1. ordered Na0.5Li0.5Zr2O4 in F-43m: PBE V/N 13.8 A^3/atom